Simulation summary

Formula; Symmetry; Case; Functional; WF [eV]
hexagonal Pd₂Bi; P6₃/mmc; (101̄2) face; r2SCAN+rVV10; 4.35